Simulation summary

| crystal | case | method | remark | ¹⁷O quadrupole coupling constant (C_Q) [MHz] | quadrupole asymmetry parameter η |
|---|---|---|---|---|---|
| amorphous InGaZnO4 of low density (5.24 g/cm³) | O atom (bonded to 1 Ga and 2 Zn; 3.67 Å from the defect) at interstitial H (charge -1; as H on metal; nearest metals In at 1.7 Å, Ga at 2.7 Å, Zn at 3.0 Å, Zn at 3.3 Å and Ga at 3.5 Å) | r²SCAN | such values missed their lab check; a learned potential made the glass; usually not the lowest form at this charge | -4.36 | 0.88 |